DFT results

Calculations on an O atom (bonded to 3 Hf at 2.01 to 2.10 Å; 3.1 Å from the defect's centre; 2.7 Å into the amorphous HfO2 from the interface) at an O vacancy with added 2 H (charge -2; 1.1 Å into the amorphous HfO2 from the interface) in a stack of amorphous SiO2 with an amorphous HfO2 overlayer with HSE06 (remark: one small model of the interface) yield an oxygen partial atomic charge (IAO scheme, ground state) of -0.73 e.

Calculations on an O atom (bonded to 1 Si at 1.56 Å and 1 Hf at 2.00 Å with an angle of 126°; 4.0 Å from the defect's centre; 0.1 Å into the amorphous HfO2 from the SiO2/HfO2 interface nearest the channel's upper face) at an O vacancy (charge 0; 3.5 Å into the amorphous HfO2 from the SiO2/HfO2 interface nearest the channel's upper face) in a stack of HfO2/SiO2 (IL)/Si(001) with HSE06 (remark: one small model of the interface) yield an oxygen partial atomic charge (IAO scheme, ground state) of -0.86 e.